With r2SCAN+rVV10, we obtain for Au3Ba2Sb4Zn (No. 115) a total DOS at the Fermi energy calculated with SOC of 0.22 per eV per atom.